Calculated properties

monoclinic ZrO2 (P2_1/c, #14), Ti-vacancy pair (Ti(Zr)–V(O)), charge -1, spin 1/2, on the O site with 3 Zr at a mean 2.09 Å, about C1 symmetry, nucleus: Zr with 6 O at 2.04 to 2.29 Å, 3.36 Å from the atom with the most spin by r2SCAN on HSE06 geometries (remark: hardly checked against measurements for such a metal; the isotropic part lacks core polarization; in a test radical the isotropic part was over 25% off the all-electron value) -> axial hyperfine parameter b of ⁹¹Zr (defined by A∥ = a + 2b) -2.39 MHz